First-principles data

Hf2WAu [P4/mmm, no. 123] / LDA / enthalpy of formation: -0.32 eV per atom
Ca2Au2SeTeF2 [P4mm, no. 99], same cell size and shape as Ca2Ag2SeTeF2 / HSE06 / theoretical minimum direct energy gap: 1.087 eV
hcp cobalt, +3% shear deformation between [1-100] and [0001] / PBEsol+SOC / magnetic moment per atom: 1.58 Bohr magnetons per atom [experiment: unstrained Co (P63/mmc): saturation moment per atom = 1.72 μB (from saturation magnetisation)]
elpasolite Cs2KScCl6 / r²SCAN / average volume per atom: 32.5 Å³ per atom
Sr3CuAg2As3 [R32], at 2 GPa / r²SCAN / lowest ω_opt(Γ) (< 0 if imaginary): 70.42 cm-1
Mg5S3SeTe [Imm2, no. 44], at 1 GPa / LDA / theoretical energy band gap: 1.81 eV
Li2SrPbSb2 [P-3m1] / PBEsol / absorption index k at 193 nm: 1.903
SnPbGe2 [Pmc2_1, no. 26], (001) plane strained biaxially by +1.6% / PBEsol (remark: without LO-TO splitting) / maximum zone-center phonon frequency (no LO-TO splitting): 213 cm-1
P [R-3m] / r2SCAN+D3(BJ) / a-axis lattice constant: 8.104 Å / c-axis length: 10.82 Å / mass density: 2.006 g/cm3 / mean distance to the closest neighbouring atom: 2.192 Å [experiment: P (white, I-43m): density = 1.828 g/cm³ (293 K)]
SrCo2As2 [I4/mmm, no. 139] / PBEsol+SOC / magnetic moment per atom: 0.23 Bohr magnetons per atom
Ta3Co [P4/mmm, no. 123] / PBEsol / bulk modulus B: 223 GPa
Hf2Zr2Al3 [P6/mmm] / BLYP / enthalpy of formation: -0.39 eV per atom